Simulation summary

formula; space group; system; functional; surface energy [J/m2]
CoSiTi(101̄0) surface; P6̄2m; 20.6-Å-thick slab; DFT (PBEsol); 3.1